A C atom (in C12H33HfN4; bonded to 2 H, N and C; C-N 1.45 Å, C-C 1.53 Å; one of 3 alike) of reacted Hf(NEtMe)4 (turned into C12H33HfN4 (with H from the slab, on O)) on (0001) surface of α-quartz (SiO2) with 9.7 geminal silanol groups per nm² (adsorbed at an areal density of 0.70/nm²) was studied in PBEsol ΔSCF on r2SCAN+rVV10 geometries (remark: its lab check passed, but had no case like this; other products may be lower), where its core-level C 1s binding energy (from the vacuum level of the adsorbate-free surface, calibrated to one measured line) equals 290.66 eV.
A C atom (bonded to O and Cr; one of 4 alike) of intact adsorbed Cr(CO)6 on clean (110) surface of NiAl (adsorbed at an areal density of 1.08/nm²) was studied in r2SCAN ΔSCF on r2SCAN+rVV10 geometries (remark: its lab check passed, but had no case like this; at best metastable, as a reacted form is lower), where its core-level C 1s binding energy (from the Fermi level, calibrated to one measured line) equals 286.30 eV.
A C atom (in C2H6In; bonded to 3 H and In; one of 2 alike) of reacted InMe3 (split into C2H6In (on As) and CH3 (on Ga)) on clean (110) surface of GaAs (adsorbed at an areal density of 0.74/nm²) was studied in HSE06 ΔSCF on r2SCAN+rVV10 geometries (remark: its lab check passed, but had no case like this; other products may be lower), where its core-level C 1s binding energy (from the vacuum level of the adsorbate-free surface, calibrated to one measured line) equals 288.59 eV.
A C atom (bonded to 3 H and C) of intact adsorbed EtCOOH on surface-hydroxylated m-HfO2(-111) (2.3 OH_t and 2.3 OH_br per nm²) (adsorbed at an areal density of 0.76/nm²) was studied in r2SCAN ΔSCF on r2SCAN+rVV10 geometries (remark: its lab check passed, but had no case like this; at best metastable, as a reacted form is lower), where its core-level C 1s binding energy (from the vacuum level of the adsorbate-free surface, calibrated to one measured line) equals 290.37 eV.
Within RPBE ΔSCF on r2SCAN+rVV10 geometries, a C atom (in CH3; bonded to 3 H, and to Ir of the surface) of reacted AlHMe2 (split into CH3Al (on Ir), H (on Ir) and CH3 (on Ir)) on adsorbate-free Ir(111) (adsorbed at an areal density of 0.98/nm²) (remark: its lab check passed, but had no case like this; other products may be lower) is found to have a core-level C 1s binding energy (from the Fermi level, calibrated to one measured line) of 282.80 eV.
A C atom (in C3H5O2; bonded to 2 H and 2 C) of reacted EtCOOH (split into C3H5O2 (on Ta) and H (on Ta)) on structurally distorted (100)-oriented cubic TaN with a bare surface (adsorbed at an areal density of 0.65/nm²) was studied in RPBE ΔSCF on r2SCAN+rVV10 geometries (remark: its lab check passed, but had no case like this; the thin slab distorts; the surface is metastable, as it has a lower form; the slab is probably too thin, so it may be 0.4 eV off; other products may be lower; the hole is probably overscreened in this small cell), where its core-level C 1s binding energy (from the Fermi level, calibrated to one measured line) equals 286.33 eV.
Within r2SCAN ΔSCF on r2SCAN+rVV10 geometries, a C atom (in C5MoO5; bonded to O and Mo; one of 3 alike) of the adsorbed product of the step Mo(CO)6 → Mo(CO)5* + CO* on adsorbate-free Cu(111) (adsorbed at an areal density of 1.14/nm²) (remark: its lab check passed, but had no case like this; the product may have lower forms) is found to have a core-level C 1s binding energy (from the Fermi level, calibrated to one measured line) of 286.03 eV.
A C atom (in C4H4S; bonded to H, C and S, and to Rh of the surface) of reacted thiophene (rearranged) on adsorbate-free Rh(111) (adsorbed at an areal density of 1.01/nm²) was studied in RPBE ΔSCF on r2SCAN+rVV10 geometries (remark: its lab check passed, but had no case like this; other products may be lower), where its core-level C 1s binding energy (from the Fermi level, calibrated to one measured line) equals 284.13 eV.
Within RPBE ΔSCF on r2SCAN+rVV10 geometries, a C atom (bonded to 2 H and C, and to Ti of the surface; one of 2 alike) of intact adsorbed C2H4 on clean (100) surface of TiN (adsorbed at an areal density of 0.86/nm²) (remark: its lab check passed, but had no case like this) is found to have a core-level C 1s binding energy (from the Fermi level, calibrated to one measured line) of 284.59 eV.
Within HSE06 ΔSCF on r2SCAN+rVV10 geometries, a C atom (in C4H12NSi; bonded to 3 H and C; one of 2 alike) of the adsorbed product of the step O-H* + SiH2(NEt2)2 → O-SiH2(NEt2)* + HNEt2 on α-Al2O3 (0001) (hydroxylated, bridging OH: 15.3 nm⁻²) (adsorbed at an areal density of 0.73/nm²) (remark: its lab check passed, but had no case like this; the product may have lower forms) is found to have a core-level C 1s binding energy (from the vacuum level of the adsorbate-free surface, calibrated to one measured line) of 289.39 eV.
A C atom (in CO; bonded to O, and to 3 W of the surface) of reacted tricarbonyl(2,3-dimethylbutadiene)ruthenium (split into C8H10O2Ru (on W) and CO (on W)) on adsorbate-free W(110) (adsorbed at an areal density of 0.88/nm²) was studied in PBEsol ΔSCF on r2SCAN+rVV10 geometries (remark: its lab check passed, but had no case like this; other products may be lower), where its core-level C 1s binding energy (from the Fermi level, calibrated to one measured line) equals 285.38 eV.
A C atom (bonded to 2 H, C and S) of intact adsorbed HexSH on Mo(110)-(2×1) with 0.5 ML of O in threefold hollow sites (adsorbed at an areal density of 0.89/nm²) was studied in PBEsol ΔSCF on r2SCAN+rVV10 geometries (remark: its lab check passed, but had no case like this; at best metastable, as a reacted form is lower), where its core-level C 1s binding energy (from the Fermi level, calibrated to one measured line) equals 285.15 eV.
A C atom (bonded to H and 2 C) of intact adsorbed acetylacetone (enol) on 0.25 ML O(hcp)/Ru(0001)-(2×2) (adsorbed at an areal density of 0.99/nm²) was studied in PBEsol ΔSCF on r2SCAN+rVV10 geometries (remark: its lab check passed, but had no case like this), where its core-level C 1s binding energy (from the Fermi level, calibrated to one measured line) equals 284.33 eV.
Within HSE06 ΔSCF on r2SCAN+rVV10 geometries, a C atom (bonded to 3 H and C; one of 4 alike) of intact adsorbed Hf(OEt)4 on β-Si3N4(0001) with 6.0 NH2 and 6.0 NH per nm² (coverage 0.67 per nm²) (remark: its lab check passed, but had no case like this) is found to have a core-level C 1s binding energy (from the vacuum level of the adsorbate-free surface, calibrated to one measured line) of 289.19 eV.
Within PBEsol ΔSCF on r2SCAN+rVV10 geometries, a C atom (bonded to O and 3 C; one of 2 alike) of gaseous bis(1-dimethylamino-2-methyl-2-propoxo)tin (Sn(dmamp)2) (single molecule in vacuum) is found to have a core-level C 1s binding energy (from the vacuum level, calibrated to one measured line) of 291.26 eV and a core-level C 1s binding-energy shift (relative to C bonded to 4 H in gaseous CH4) of 0.42 eV.
A C atom (in C8H11O2Si; bonded to 2 C and Si) of the adsorbed product of the step Si-H* + SiPh(OMe)3 → Si-SiPh(OMe)2* + MeOH on Si(100)-(2×1), with one H on each dimer atom (coverage 0.85 per nm²) was studied in PBEsol ΔSCF on r2SCAN+rVV10 geometries (remark: its lab check passed, but had no case like this; the product may have lower forms), where its core-level C 1s binding energy (from the vacuum level of the adsorbate-free surface, calibrated to one measured line) equals 288.90 eV.
A C atom (bonded to 2 H, C and Ga, and to Ti of the surface) of intact adsorbed GaEt3 on bare C54-TiSi2(001) (coverage 0.64 per nm²) was studied in PBEsol ΔSCF on r2SCAN+rVV10 geometries (remark: its lab check passed, but had no case like this; the thin slab distorts; the surface is metastable, as it has a lower form; at best metastable, as a reacted form is lower), where its core-level C 1s binding energy (from the Fermi level, calibrated to one measured line) equals 284.20 eV.
Within PBEsol ΔSCF on r2SCAN+rVV10 geometries, a C atom (bonded to 2 H, C and Zn, and to Zn of the surface) of intact adsorbed ZnEt2 on bare amorphous InGaZnO4 (coverage 0.86 per nm²) (remark: its lab check passed, but had no case like this; one small patch, and a learned potential made the glass; at best metastable, as a reacted form is lower) is found to have a core-level C 1s binding energy (from the vacuum level of the adsorbate-free surface, calibrated to one measured line) of 290.34 eV.
Within RPBE ΔSCF on r2SCAN+rVV10 geometries, a C atom (bonded to H and 2 C) of gaseous 2,4-dimethyl-1,3-pentadiene (Hdmpd) (isolated molecule) is found to have a core-level C 1s binding energy (from the vacuum level, calibrated to one measured line) of 289.71 eV and a core-level C 1s binding-energy shift (relative to C bonded to 4 H in gaseous CH4) of -1.13 eV.
A C atom (in C8H13Pt; bonded to 3 H and Pt; C-Pt 2.06 Å) of reacted Pt(MeCp)Me3 (split into C8H13Pt (on Si) and CH3 (on Si)) on bare NiSi(010), in the setting Pnma, whose b is the shortest axis (coverage 0.89 per nm²) was studied in RPBE ΔSCF on r2SCAN+rVV10 geometries (remark: its lab check passed, but had no case like this; the thin slab distorts; the surface is metastable, as it has a lower form; other products may be lower), where its core-level C 1s binding energy (from the Fermi level, calibrated to one measured line) equals 284.13 eV.
A C atom (bonded to 3 H and O) of intact adsorbed MeOH on clean (-111)-oriented monoclinic ZrO2 surface (adsorbed at an areal density of 0.75/nm²) was studied in HSE06 ΔSCF on r2SCAN+rVV10 geometries (remark: its lab check passed, but had no case like this), where its core-level C 1s binding energy (from the vacuum level of the adsorbate-free surface, calibrated to one measured line) equals 291.76 eV.
A C atom (in C3H9Si; bonded to 3 H and Si; one of 3 alike) of the adsorbed product of the step O-H* + SiMe3(NMe2) → O-SiMe3* + HNMe2 on OH/H-terminated Ge(100)-(2×1) (one of each per dimer, all OH on the same side of the dimer row) (adsorbed at an areal density of 0.78/nm²) was studied in PBEsol ΔSCF on r2SCAN+rVV10 geometries (remark: its lab check passed, but had no case like this; the product may have lower forms), where its core-level C 1s binding energy (from the vacuum level of the adsorbate-free surface, calibrated to one measured line) equals 288.53 eV.
A C atom (bonded to 3 H and C; one of 4 alike) of gaseous bis(acetylacetonato)platinum (Pt(acac)2) (single molecule in vacuum) was studied in HSE06 ΔSCF on r2SCAN+rVV10 geometries (remark: its lab check passed, but lacked some of these elements), where its core-level C 1s binding energy (from the vacuum level, calibrated to one measured line) equals 290.65 eV and its core-level C 1s binding-energy shift (relative to C bonded to 4 H in gaseous CH4) equals -0.19 eV.
A C atom (bonded to 3 H and Si; one of 3 alike) of intact adsorbed SiMe3(NMe2) on Si-terminated bare CoSi2(111) surface (outermost trilayer Si-Co-Si) (adsorbed at an areal density of 0.91/nm²) was studied in PBEsol ΔSCF on r2SCAN+rVV10 geometries (remark: its lab check passed, but had no case like this; the hole is probably overscreened in this small cell), where its core-level C 1s binding energy (from the Fermi level, calibrated to one measured line) equals 284.40 eV.